Formula, Space group, Functional, Energy above the convex hull [meV atom⁻¹]
TaNp₂Na₃N₆, C2/m, r2SCAN, 32